First-principles data

formula	space group	method	⟨d⟩ from the Y site to its 5 NNs [Å]
AlYN2	C2/m, #12	r2SCAN	2.343